Task: estimate the PW6B95-D3(BJ)//ωB97X-D3(BJ) result for the gas-phase reaction Hf(MeCp)2(CH3)2 + cyclo[OSiH2OSiH2] → Hf(OSiH2OSiH2CH3)(MeCp)2(CH3) (second reactant: a molecular model of a siloxane ring of two Si; surface modeled: silica) (remark: not checked against measurements).
Answer: activation enthalpy ΔH‡ at 298 K for the singlet pathway from isolated reactants -11.0 kJ/mol

Task: estimate the ωB97M-V//PBE0-D3(BJ) result for the gas-phase reaction Al(OMe)3 + H2O → Al(OH)(OMe)2 + MeOH (remark: not checked against measurements; the saddle lies below the separated products; the reactants first form a complex; the barrier from the reactants' complex may be much higher).
Answer: one-step barrier height in enthalpy at 298 K with respect to the free reactants -58.3 kJ/mol, apparent Gibbs free energy barrier of the single step at 298 K and 1 bar, relative to infinitely separated reactants -16 kJ/mol, apparent Gibbs free energy barrier of the single step at 500 K and 1 bar, relative to infinitely separated reactants 14 kJ/mol and apparent Gibbs free energy barrier of the single step at 700 K and 1 bar, relative to infinitely separated reactants 44 kJ/mol

Q: What does PBE0-D3(BJ)//ωB97X-D3(BJ) (ωB97X-V for some structures) give for the gas-phase reaction MoOF4 + Si(NH2)4 → Mo(OSi(NH2)3)(NH2)F4 (second reactant: a molecular model of an amino group; surface modeled: silicon nitride) (remark: not checked against measurements; part of the path wasn't followed, so the barrier may be higher)?
A: The activation enthalpy ΔH‡ at 298 K for the singlet pathway from isolated reactants is 60.0 kJ/mol.

Task: estimate the ωB97M-V//PBE0-D3(BJ) result for the gas-phase reaction Ta(NEt)(OiPr)3 → Ta(NEt)(OH)(OiPr)2 + propene (remark: not checked against measurements).
Answer: one-step enthalpic barrier at 298 K 255.6 kJ/mol, Gibbs activation energy of the one-step reaction at 298 K and 1 bar 252 kJ/mol, Gibbs activation energy of the one-step reaction at 500 K and 1 bar 250 kJ/mol and Gibbs activation energy of the one-step reaction at 700 K and 1 bar 248 kJ/mol

Q: What does r²SCAN-D4//PBE0-D3(BJ) give for the gas-phase reaction SiMe3(NEtMe) → SiHMe3 + MeN=CHMe (remark: not checked against measurements)?
A: The one-step enthalpic barrier at 298 K is 303.7 kJ/mol.

Q: What does PBE0-D3(BJ)//ωB97X-D3(BJ) give for the gas-phase conversion of AlH(CH3)2 to Al(NH2NH)(CH3)2 via protonolysis by N2H4 with release of H2 (remark: the same calculation in ωB97M-V missed its lab check on activation energies)?
A: The activation enthalpy ΔH‡ at 298 K for the singlet pathway from isolated reactants is -11.0 kJ/mol.

Q: What does PBE0-D3(BJ) give for the gas-phase reaction TaHF4 → TaF3 + HF (remark: not checked against measurements; the saddle lies below the separated products)?
A: The one-step enthalpic barrier at 298 K is 267.0 kJ/mol and the activation entropy ΔS‡ at T = 298 K and p = 1 bar for a single step is 8 J/(mol K).

Q: What does PBE0-D3(BJ)//ωB97X-D3(BJ) give for the vapor-phase conversion of AlH(CH3)2 and SiH2I2 into Al(CH3)2I and SiH3I by exchange of ligands (remark: not checked against measurements)?
A: The activation enthalpy ΔH‡ at 298 K for the singlet pathway from isolated reactants is -18.3 kJ/mol.

Q: What does r²SCAN-D4//PBE0-D3(BJ) give for the gas-phase reaction Mo(NMe2)4 + NH3 → Mo(NH2)(NMe2)3 + HNMe2 (remark: not checked against measurements; the barrier from the reactants' complex may be much higher)?
A: The one-step barrier height in enthalpy at 298 K with respect to the free reactants is 48.4 kJ/mol.

Task: estimate the CCSD(T)//ωB97X-D3(BJ) result for the gas-phase silylation Ta(CH3)3Cl2 + SiH4 → Ta(SiH3)(CH3)3Cl + HCl (remark: not checked against measurements; its basis overbinds saddles with such heavy atoms, so the barrier is probably too low).
Answer: activation enthalpy ΔH‡ at 298 K for the singlet pathway from isolated reactants 189.8 kJ/mol

Task: estimate the r²SCAN-D4//ωB97X-D3(BJ) result for the gas-phase oxidative addition Ir(acac)(CO)2 + N2H4 → Ir(acac)(NH2)2(CO)2 (acac: acetylacetonate) (remark: the same calculation in ωB97M-V missed its lab check on activation energies; spin-contaminated).
Answer: activation enthalpy ΔH‡ at 298 K for the singlet pathway from isolated reactants 161.8 kJ/mol

Task: estimate the PW6B95-D3(BJ)//ωB97X-D3(BJ) result for Rh(acac)(CO) + CH3CH2I → Rh(C2H5)(acac)I(CO) (gas-phase oxidative addition) (acac: acetylacetonate) (remark: the same calculation in ωB97M-V missed its lab check on activation energies; backside and radical paths weren't searched).
Answer: activation enthalpy ΔH‡ at 298 K for the singlet pathway from isolated reactants -36.7 kJ/mol

Task: estimate the r²SCAN-D4//PBE0-D3(BJ) result for the gas-phase reaction Zn(vinyl)2 → ZnH(vinyl) + C2H2 (remark: not checked against measurements).
Answer: one-step enthalpic barrier at 298 K 217.2 kJ/mol

Q: What does ωB97M-V//ωB97X-D3(BJ) give for the gas-phase protolysis MoOCl4 + N2H4 → MoO(NH2NH)Cl3 + HCl (remark: this method missed its lab check on activation energies)?
A: The activation enthalpy ΔH‡ at 298 K for the singlet pathway from isolated reactants is -41.9 kJ/mol.

Task: estimate the ωB97M-V//PBE0-D3(BJ) result for the gas-phase reaction SnH3Ph → SnH2 + C6H6 (remark: not checked against measurements).
Answer: one-step enthalpic barrier at 298 K 222.2 kJ/mol, Gibbs activation energy of the one-step reaction at 298 K and 1 bar 225 kJ/mol, Gibbs activation energy of the one-step reaction at 500 K and 1 bar 227 kJ/mol and Gibbs activation energy of the one-step reaction at 700 K and 1 bar 229 kJ/mol

Task: estimate the ωB97M-V//ωB97X-D3(BJ) result for the gas-phase reaction between Zn(CH3)2 and OH yielding Zn(CH2)(CH3) and H2O by abstraction (remark: this method missed its lab check on activation energies).
Answer: activation enthalpy at 298 K relative to the separated reactants on the doublet surface -17.5 kJ/mol

Task: estimate the PBE0-D3(BJ)//ωB97X-D3(BJ) result for the homogeneous gas reaction MoOF4 + HI → Mo(OH)F4I (addition route) (remark: not checked against measurements).
Answer: activation enthalpy ΔH‡ at 298 K for the singlet pathway from isolated reactants 102.3 kJ/mol

Q: What does PBE0-D3(BJ)//ωB97X-D3(BJ) give for the gas-phase oxidative addition Ir(MeCp) + H2O → IrH(MeCp)(OH) (remark: the same calculation in ωB97M-V missed its lab check on activation energies; strong spin-orbit coupling is left out)?
A: The activation enthalpy ΔH‡ at 298 K for the singlet pathway from isolated reactants is -62.0 kJ/mol.

Task: estimate the ωB97M-V//PBE0-D3(BJ) result for the gas-phase reaction Al(CH3)2Cp → Al(CH2)Cp + CH4 (remark: this method missed its lab check on main-group barriers).
Answer: enthalpy barrier at 298 K for one step 310.7 kJ/mol

Task: estimate the PBE0-D3(BJ)//ωB97X-D3(BJ) result for the gas-phase conversion of Ga(C2H5)3 to Ga(NH2NH)(C2H5)2 via protonolysis by N2H4 with release of C2H6 (remark: the same calculation in ωB97M-V missed its lab check on activation energies).
Answer: activation enthalpy ΔH‡ at 298 K for the singlet pathway from isolated reactants 48.5 kJ/mol

Q: What does CCSD(T)//PBE0-D3(BJ) give for the gas-phase reaction CdMe2 + H2O → CdMe(OH) + CH4 (remark: not checked against measurements; the barrier from the reactants' complex may be much higher)?
A: The one-step barrier height in enthalpy at 298 K with respect to the free reactants is 93.0 kJ/mol.

Task: estimate the ωB97M-V//ωB97X-D3(BJ) result for the gas-phase reaction Ru(C2H5)Cp(CO) + Si(OOH)(OSiH3)3 → RuH(OOSi(OSiH3)3)(C2H5)Cp(CO) (second reactant: a molecular model of a hydroperoxide; surface modeled: silica) (remark: not checked against measurements).
Answer: activation enthalpy ΔH‡ at 298 K for the singlet pathway from isolated reactants 54.4 kJ/mol

Task: estimate the ωB97M(2)//PBE0-D3(BJ) result for the gas-phase reaction GeH3Et → GeH2 + C2H6 (remark: the same calculation in ωB97M-V missed its lab check).
Answer: one-step enthalpic barrier at 298 K 252.9 kJ/mol

Q: What does r²SCAN-D4//PBE0-D3(BJ) give for the gas-phase reaction Al(CH3)ClF → AlF + CH3Cl (remark: the same calculation in ωB97M-V missed its lab check on main-group barriers; the program warned about an electronic state; a bond opens before this saddle, over an unknown barrier)?
A: The enthalpy barrier at 298 K for one step is 415.5 kJ/mol.

Task: estimate the CCSD(T)//PBE0-D3(BJ) result for the gas-phase reaction Bi(NMe2)3 + H2O → Bi(NMe2)2(OH) + HNMe2 (remark: not checked against measurements; the barrier from the reactants' complex may be much higher).
Answer: one-step barrier height in enthalpy at 298 K with respect to the free reactants 3.5 kJ/mol

Task: estimate the PW6B95-D3(BJ)//ωB97X-D3(BJ) result for the vapor-phase conversion of Zn(CH3)2 and SiH2Cl2 into Zn(CH3)Cl and SiH2ClCH3 by exchange of ligands (remark: not checked against measurements).
Answer: activation enthalpy ΔH‡ at 298 K for the singlet pathway from isolated reactants 85.4 kJ/mol

Q: What does ωB97M(2)//PBE0-D3(BJ) give for the gas-phase reaction SiCl3(NHEt) → SiHCl3 + HN=CHMe (remark: not checked against measurements)?
A: The one-step enthalpic barrier at 298 K is 303.2 kJ/mol.

Task: estimate the ωB97M-V//ωB97X-D3(BJ) result for the gas-phase reaction Hf(CH3)2Cp2 + HOSiH2OSiH2OH → Hf(OSiH2OSiH2OH)(CH3)Cp2 + CH4 (second reactant: a molecular model of a pair of neighbouring silanols; surface modeled: silica) (remark: not checked against measurements; a proton relay through the neighboring OH wasn't searched, and can be far lower).
Answer: activation enthalpy ΔH‡ at 298 K for the singlet pathway from isolated reactants 1.0 kJ/mol

Task: estimate the r²SCAN-D4//ωB97X-D3(BJ) result for the vapor-phase conversion of In(CH3)3 and SiH2Cl2 into InH(CH3)2 and SiHCl2CH3 by exchange of ligands (remark: not checked against measurements).
Answer: activation enthalpy ΔH‡ at 298 K for the singlet pathway from isolated reactants 63.3 kJ/mol

Q: What does r²SCAN-D4//ωB97X-D3(BJ) give for the gas-phase silylation Si(CH3)3(N(CH3)2) + SiH4 → CH3Si(CH3)2SiH3 + HN(CH3)2 (remark: not checked against measurements)?
A: The activation enthalpy ΔH‡ at 298 K for the singlet pathway from isolated reactants is 180.6 kJ/mol.

Task: estimate the ωB97M-V//PBE0-D3(BJ) result for the gas-phase reaction YI3 + H2O → YI2(OH) + HI (remark: not checked against measurements; the saddle lies below the separated products; the reactants first form a complex; the barrier from the reactants' complex may be much higher).
Answer: one-step barrier height in enthalpy at 298 K with respect to the free reactants -25.5 kJ/mol, apparent Gibbs free energy barrier of the single step at 298 K and 1 bar, relative to infinitely separated reactants 12 kJ/mol, apparent Gibbs free energy barrier of the single step at 500 K and 1 bar, relative to infinitely separated reactants 37 kJ/mol and apparent Gibbs free energy barrier of the single step at 700 K and 1 bar, relative to infinitely separated reactants 62 kJ/mol

Q: What does ωB97M-V//PBE0-D3(BJ) give for the gas-phase reaction Rh(EtCp)(chd) → Rh(cyclo[CH2CHCHCHCHCH]) + EtCpH (EtCpH: 1-ethylcyclopentadiene, chd: 1,3-cyclohexadiene) (remark: this method missed its lab check on main-group barriers; the saddle lies below the separated products)?
A: The enthalpy barrier at 298 K for one step is 310.5 kJ/mol.